First-principles data

r²SCAN gives Pd4Sc5Si6 [#71] a bulk modulus of 132 GPa.
r²SCAN predicts that Ca2AlGe2 [C2/m] has a bulk modulus of 50 GPa.
r²SCAN gives FeHfPd6 [#123] a bulk modulus of 189 GPa.
r²SCAN+rVV10 predicts that BiSe4Te [#10] has a bulk modulus of 36 GPa.